Calculated properties

* T-phase (P42/nmc) HfO2 (001) film with 2 layers of metal ions and vacuum on both sides, 2 adsorbed H2O per face per 25 Å² surface unit cell, indices based on a 3.6 × 3.6 × 5.2 Å unit cell: r2SCAN on r2SCAN+rVV10 geometries (remark: not checked against measurements; the film left that phase as it relaxed, and what it became depends on the search) excess energy per surface area (mean of both faces, relative to the crystal and free H2O at 0 K) -0.221 J/m², energy relative to the bulk monoclinic (P21/c) phase and free H2O at 0 K -28.2 meV per cation